| Crystal | System | Method | Remark | Segregation energy relative to the middle of the film (negative = favorable) [eV per Y] |
|---|---|---|---|---|
| unsupported 6-cation-layer ZrO2 (101) slab cleaved from the tetragonal P42/nmc phase | hkl for a 3.6 × 3.6 × 5.2 Å cell, adsorbate-free, 2 Zr → Y substitution + 1 O vacancy per 45 Å² cell, Y in cation layer 1 from the surface | PBEsol on r2SCAN+rVV10 geometries | the same calculation in r2SCAN+rVV10 missed its lab check; the doped film is only metastable with the dopants in the middle | -0.463 |
| unsupported 6-cation-layer HfO2 (101) slab cleaved from the tetragonal P42/nmc phase | indexed on a 3.6 × 3.6 × 5.2 Å cell, bare, doped with 1 Y for Hf and 1 interstitial H per 45 Å² cell, dopants in the second cation layer | LDA on r2SCAN+rVV10 geometries | the same calculation in r2SCAN+rVV10 missed its lab check; the doped film is only metastable; the doped film is only metastable with the dopants in the middle | -0.703 |